Computed values

| Compound | Case | Functional | Remark | q(E<sub>F</sub> = E<sub>VBM</sub>), a-In<sub>3</sub>GaZn<sub>2</sub>O<sub>8</sub> [e] | Stable defect charge for the Fermi level at the bottom of the conduction band of amorphous In<sub>3</sub>GaZn<sub>2</sub>O<sub>8</sub> [e] |
|---|---|---|---|---|---|
| O vacancy with 2 of its neighboring O swapped for 2 N, near the a-Al<sub>2</sub>O<sub>3</sub>/a-In<sub>3</sub>GaZn<sub>2</sub>O<sub>8</sub> interface | within non-crystalline Al<sub>2</sub>O<sub>3</sub>, 0.4 Å from interface no. 1 | TASK | one site in one model; shallow levels aren't counted | 1 | 0.00 |
| O vacancy with 2 of its neighboring O swapped for 2 N, near the a-HfO<sub>2</sub>/a-In<sub>3</sub>GaZn<sub>2</sub>O<sub>8</sub> interface | within non-crystalline In<sub>3</sub>GaZn<sub>2</sub>O<sub>8</sub>, 0.5 Å from interface no. 1 | TASK | one site in one model; shallow levels aren't counted; the defect moves or rebonds away from this site; a nearby site is lower; a lower state of another sort isn't counted | 4 | -2 |